| compound | space group | method | remark | energy of mixing from LiNbO2 and NaNbO2 in the R3m structure [meV/atom] |
|---|---|---|---|---|
| NaLi2Nb3O6 | Cm | r2SCAN+D3(BJ)-ATM | doubtful: it includes the strain energy of another functional's geometry | 21.99 |